DFT results

Q: What does DFT (r2SCAN) give for Pd6HgZn intermetallic (space group P4/mmm, No. 123)?
A: The shear modulus G is 40 GPa and the elastic modulus (E) is 111 GPa.

Task: estimate the HSEsol result for cesium magnesium iodide (Cs2MgI4) (space group I4/mmm, No. 139).
Answer: E_f -1.5 eV/atom